Simulation summary

formula, symmetry, system, method, E_vac − E_VBM [eV]
GaIn2Sc2N5, C2/m, "(110) surface plane, 12.1 Å slab", r²SCAN+rVV10, 4.36
Sc2YN3, P21/m, "(100) surface plane, 16.9 Å slab", HISS, 3.50